Calculated properties

| crystal | space group | theory | mean atomic volume [Å³ per atom] |
|---|---|---|---|
| LiIrS$_2$ | P6$_3$/mmc | vdW-DF-cx | 16.8 |